Calculated properties

formula  case  theory  remark  result
subsurface interstitial Cl under the Si-terminated hexagonal MoSi2(10-11) surface  1.4 Cl atoms/nm², most stable site up to 2.15 Å deep  RPBE on rescaled rev-vdW-DF2 geometries  the same calculation in rev-vdW-DF2 missed its lab check on pure metals; metastable, as a structure with a displaced host atom lies over 1 eV lower  absorption energy (Cl taken from gaseous HCl minus ½ H2, negative if exothermic) 6.84 eV; energy relative to Cl on the surface 7.65 eV
interstitial S impurity in the subsurface of Ir(211) (stepped)  most stable subsurface site within 2.15 Å of the surface, 1.4 S per nm²  rev-vdW-DF2  this method missed its lab check on pure metals; a host atom moved far off its site  absorption energy (S taken from gaseous H2S minus H2, negative if exothermic) 1.52 eV; energy relative to S on the surface 4.07 eV